## cinnabar CdTe (space group No. 152), (10$\bar{1}$0)-plane biaxial strain: +2.4%, cell clamped out of plane
DFT-PBEsol results
energy relative to the unstrained cell: 11.09 meV/atom
mean in-plane stress, positive in tension: 2.300 GPa

## BaMn$_2$Sb$_2$ (space group No. 139), uniaxially strained by +3% along [100]
DFT-PBEsol results
remark: not the ground state
volume: 24.9 Å³ per atom

## antiperovskite Mn$_3$InN
MS2 results
volume: 12.8 Å³ per atom

## Au$_3$InBi$_2$ (space group No. 139)
DFT-HSE06 results
remark: doubtful
density of states within about 0.2 eV of the Fermi level: 0.364 states/eV per atom

## BeZnGe$_2$As$_4$ (space group No. 82), uniaxially strained by +1% along [110]
LDA (VWN) results
theoretical band gap: 0.46 eV

## InAl$_2$GaP$_2$Sb$_2$ (space group No. 6)
DFT-r2SCAN results
hole mass (harmonic mean over directions): 0.231 m_e

## CsCuSe (space group No. 63), uniaxially strained by +2.4% along [100]
DFT-HSE06 results
remark: without LO-TO splitting
top optical phonon: 326 cm⁻¹

## LiNbRhIn (space group No. 216)
PET-MAD-S 1.6+D3(BJ) (machine-learned potential) results
lowest optical phonon at the zone centre (negative if imaginary): 183.5 cm⁻¹
mean lattice thermal conductivity at 300 K: 9.899 W/(m K)
mean lattice thermal conductivity at 300 K with a single isotope of each element: 9.928 W/(m K)